Computed values

r2SCANh predicts that monoclinic RaCa₇W₇MoO₃₂ (C2) has a V/N of 14 A^3/atom.